DFT results

Task: estimate the RPBE-D3//r2SCAN+rVV10 result for Hf(NEtMe)4 adsorbed on a free monolayer of MoS2, with one top S in 16 missing (coverage 0.72 per nm², intact) (remark: not checked against measurements; the gap nearly closes, so it's sensitive to the cell and method).
Answer: binding energy to the surface (negative if bound) -1.08 eV

Q: What does r2SCAN+rVV10 give for a C atom (in C2H6N; bonded to 3 H and N; one of 2 alike) of the adsorbed product of the step Ti(NMe2)4 → Ti(NMe2)3* + NMe2* on clean W(110) (coverage 0.88 per nm²) (remark: the product may have lower forms)?
A: The length of the C–H bond is 1.10 angstrom, the length of the C–N bond is 1.47 angstrom and the perpendicular height above the outermost heavy atom of the adsorbate-free substrate is 2.7 angstrom.

Task: estimate the r2SCAN+rVV10//rev-vdW-DF2 result for the reaction CHC* + O* → C2* + OH* on Mo(111) (remark: not checked against measurements).
Answer: energy of reaction with all species adsorbed separately 0.27 eV

Task: estimate the PBEsol result for polar orthorhombic (Pca21) HfO2 with Ce on 6.25% of the cation sites (stress-free, one quasi-random Hf30Ce2O64 cell).
Answer: mean static dielectric constant at fixed strain 23.6, ε_a at fixed strain (static, long axis) 21.0, constant-strain static dielectric constant, b-axis component 25.8 and ε_c at fixed strain (static, polar axis) 23.9

Task: estimate the r2SCAN+rVV10 result for a supported Cu5 cluster on SiO2(101) in the α-cristobalite phase, terminated with 4.9 Si-H groups/nm² (unreacted with the surface) (remark: this method missed its lab check; rests on an intact structure that is metastable against reacting with the surface; the program warned about an electronic state; the flat form may be barely stable, or a saddle; the flat form isn't level).
Answer: energy of the heaped or upright form less the flat-lying form -0.86 eV

Task: estimate the transition-state theory on rev-vdW-DF2//r2SCAN+rVV10 result for the reaction H* + H* → H2(g) (recombinative desorption) at the two atoms of one dimer (Ge-H and Ge-H) on otherwise clean Ge(001)-2×1 with an in-plane strain of −3.0% (2.41 nm² cell) (remark: r2SCAN+rVV10 missed its lab check on barriers; a higher saddle may lie on the way; other bonds change too; the surface rearranged as it relaxed).
Answer: log10 of the rate constant in s⁻¹ at 300 °C -0.6, log10 of the rate constant in s⁻¹ at 400 °C 1.5 and log10 of the rate constant in s⁻¹ at 500 °C 3.1

Q: What does r2SCAN+rVV10 give for tetragonal P42/nmc Hf0.5Zr0.5O2 with C substituting 3.12% of the cations (stress-free, one quasi-random Zr16Hf15CO64 cell) (remark: the tetragonal cell is distorted, and is tetragonal only on average)?
A: The effective number of nearest neighbors of C is 3.0, the average bond distance of C to its bonded neighbors is 1.292 angstrom, the effective number of nearest neighbors of Hf is 6.5, the average bond distance of Hf to its bonded neighbors is 2.126 angstrom, the effective number of nearest neighbors of Zr is 6.3 and the average bond distance of Zr to its bonded neighbors is 2.136 angstrom.

Task: estimate the ωB97M-V//r2SCAN+rVV10 result for BCl3 adsorbed on Si(100)-(2×1) with two Cl per dimer, one on each dimer atom (1.18 nm² cell) (remark: not checked against measurements).
Answer: energy of molecular adsorption, with negative values meaning bound -0.29 eV

Q: What does r2SCAN ΔSCF on r2SCAN+rVV10 geometries give for a C atom (in C6H13S; bonded to 2 H and 2 C; one of 4 alike) of reacted HexSH (split into C6H13S (on Ru) and H (on Ru)) on clean Ru(0001) (coverage 0.99 per nm²) (remark: its lab check passed, but had no case like this; other products may be lower)?
A: The E_B(C 1s) (E_F = 0, calibrated to one experimental line) is 284.32 eV.

Q: What does PBEsol on r2SCAN+rVV10 geometries give for a free-standing (110) film of 10 cation layers cut from polar orthorhombic (Pca21) ZrO2 (polar axis c, bare) (remark: not checked against measurements)?
A: The γ_surf (mean of both faces) is 1.53 J m-2, the E_rel (reference: bulk monoclinic P21/c) is 406.9 meV per cation, the relative energy of the parent bulk polymorph, referenced to bulk monoclinic P21/c is 52.3 meV per cation and the vacuum-level difference ΔE_vac between the two sides (absolute value) is 0.01 eV.

Task: estimate the r2SCAN result for N at an interstitial site in monoclinic HfO2 (charge +1, C1 symmetry, local vibrational mode: the only one) (remark: its lab check passed, but had no case like this).
Answer: mode frequency (harmonic) 872 cm^-1, harmonic vibrational frequency with the defect's ¹⁴N replaced by ¹⁵N 858 cm^-1 and harmonic LVM frequency with one ¹⁶O located 1.46 Å from the defect N replaced by ¹⁸O 857 cm^-1

Q: What does r2SCAN on HSE06 geometries give for the N-N pair (N(O)–N(O)) in O1 Zn1 (charge +1, spin 1/2, about C1 symmetry, nucleus: N with 1 N at 1.18 Å and 2 Zn at 2.10 to 2.11 Å, part of the defect, 1.18 Å from the atom with the most spin) (remark: this charge is never the stable one; in a test radical the isotropic part was over 25% off the all-electron value)?
A: The ¹⁴N isotropic hyperfine coupling constant is 13.1 MHz and the ¹⁴N dipolar HFCC A_dip (A∥ = A_iso + 2A_dip) is 19.9 MHz.